Relaxed structures from a DFT study of Co substituting for Ti at the (101) twin boundary in C54 TiSi2

They can include metastable forms and reference structures, such as a clean host or a free molecule. Learned potentials proposed many of the starting structures, and made any amorphous part.

A bicrystal and its third vector (CoSi112Ti55), relaxed in r2SCAN:
168
Lattice="8.228 4.885 -0.0029 -8.228 4.885 0.0076 -0.0184 0.014 28.9334" pbc="T T T"
Si 2.461 2.665 0
Ti -3.07 2.871 0.004
Si -0.411 2.873 0.003
Si -6.573 5.107 0.008
Si 1.656 5.109 0
Si -3.702 5.316 0.007
Ti -1.044 5.314 0.008
Si 4.525 5.315 0
Ti 7.183 5.313 0
Si 2.457 7.549 0
Ti -3.068 7.756 0.008
Si -0.41 7.758 0.007
Ti 1.039 1.699 1.981
Ti -5.15 4.141 1.982
Si 0.29 4.139 2.04
Ti 3.077 4.14 1.982
Si -4.401 6.581 2.049
Ti 1.037 6.583 1.983
Si 3.826 6.58 2.041
Si 0.289 9.024 2.041
Si -1.757 1.708 2.073
Si -2.355 4.149 2.073
Si 5.872 4.15 2.07
Si -1.756 6.592 2.078
Si -0.308 0.541 4.138
Si -3.807 2.983 4.137
Ti -1.03 2.982 4.137
Si 1.76 2.954 4.1
Si 4.423 2.983 4.137
Si -5.871 5.395 4.107
Ti -3.083 5.423 4.143
Si -0.307 5.425 4.142
Si 2.357 5.396 4.1
Ti 5.145 5.423 4.135
Si 1.758 7.838 4.099
Ti -1.03 7.867 4.142
Si -2.365 1.819 6.215
Si 0.309 1.802 6.206
Si -4.422 4.245 6.204
Ti 1.027 4.24 6.18
Si 3.803 4.245 6.206
Si -1.75 4.264 6.216
Si 6.48 4.267 6.21
Ti -5.143 6.685 6.191
Si -2.361 6.706 6.222
Si 0.314 6.687 6.199
Ti 3.089 6.687 6.178
Ti 1.031 9.129 6.179
Ti -1.03 0.646 8.304
Ti -3.088 3.086 8.301
Si -0.309 3.087 8.278
Si 2.361 3.072 8.271
Ti 5.154 3.093 8.314
Si -6.472 5.516 8.274
Si -3.808 5.533 8.282
Ti -1.026 5.533 8.309
Si 1.75 5.507 8.255
Si 4.425 5.527 8.275
Si -0.319 7.971 8.274
Si 2.366 7.954 8.265
Ti 1.005 1.889 10.348
Ti -5.148 4.357 10.347
Ti 3.079 4.359 10.348
Ti 1.035 6.783 10.318
Si 3.795 6.796 10.343
Si 0.308 9.221 10.324
Si -1.766 1.929 10.391
Si 0.286 4.348 10.359
Si -2.354 4.383 10.38
Si 5.876 4.383 10.384
Si -4.391 6.798 10.355
Si -1.765 6.836 10.392
Co -0.956 8.142 12.177
Si -0.321 0.703 12.442
Si -3.845 3.206 12.435
Si 1.747 3.2 12.4
Si 4.338 3.211 12.445
Si -5.926 5.628 12.403
Si 2.301 5.642 12.393
Si -0.345 5.753 12.423
Si 1.722 8.075 12.385
Ti -1.06 3.217 12.496
Ti 5.124 5.639 12.506
Ti -3.115 5.653 12.475
Si 6.626 4.507 14.328
Si 0.399 2.048 14.441
Ti 0.989 4.533 14.443
Si -1.682 4.732 14.437
Si -2.422 7.128 14.439
Ti 3.053 2.032 14.458
Si -2.477 2.235 14.454
Ti -7.201 4.487 14.453
Si -4.546 4.477 14.47
Si 3.669 4.484 14.474
Ti 3.034 6.92 14.453
Si 0.324 6.969 14.496
Ti -1.076 3.223 16.403
Ti 5.119 5.646 16.427
Si -0.339 0.769 16.474
Si -3.848 3.206 16.5
Si 1.71 3.218 16.507
Si 4.366 3.213 16.5
Si -5.903 5.668 16.545
Ti -3.119 5.654 16.462
Si -0.335 5.671 16.54
Si 2.309 5.662 16.52
Ti -1.103 8.102 16.459
Si 1.736 8.114 16.537
Si -1.787 1.959 18.543
Ti 0.989 1.936 18.579
Ti -5.178 4.377 18.589
Si -2.398 4.401 18.559
Si 0.275 4.376 18.587
Ti 3.045 4.378 18.581
Si 5.826 4.407 18.557
Si -4.461 6.821 18.596
Si -1.802 6.847 18.575
Ti 0.998 6.82 18.596
Si 3.776 6.815 18.584
Si 0.268 9.263 18.588
Ti -1.068 0.674 20.637
Ti -3.121 3.111 20.637
Ti 5.105 3.115 20.64
Ti -1.065 5.555 20.645
Si -0.35 3.111 20.659
Si 2.327 3.098 20.662
Si -6.519 5.541 20.67
Si 1.714 5.539 20.667
Si -3.841 5.554 20.666
Si 4.387 5.556 20.656
Si -0.346 8 20.665
Si 2.325 7.983 20.664
Si -2.401 1.846 22.724
Si 0.274 1.831 22.728
Si -4.462 4.274 22.732
Si -1.789 4.288 22.725
Si 3.766 4.273 22.729
Si 6.441 4.29 22.723
Si -2.4 6.731 22.731
Si 0.274 6.715 22.729
Ti 3.048 1.83 22.752
Ti 0.992 4.27 22.752
Ti 3.05 6.714 22.754
Ti 0.991 9.156 22.753
Si -0.345 0.568 24.801
Si -3.843 3.011 24.801
Ti -1.067 3.008 24.803
Si 1.721 2.98 24.833
Si 4.384 3.01 24.798
Si -5.91 5.423 24.84
Si 2.319 5.424 24.834
Ti -3.12 5.45 24.807
Si -0.344 5.453 24.804
Ti 5.106 5.451 24.799
Ti -1.066 7.893 24.807
Si 1.721 7.865 24.833
Si -1.794 1.735 26.867
Si -2.393 4.177 26.868
Si 0.253 4.166 26.893
Si 5.835 4.177 26.864
Si -4.44 6.608 26.9
Si -1.793 6.619 26.871
Si 3.788 6.609 26.893
Si 0.252 9.05 26.891
Ti 1 1.726 26.952
Ti -5.188 4.168 26.956
Ti 3.04 4.168 26.952
Ti 1 6.61 26.951
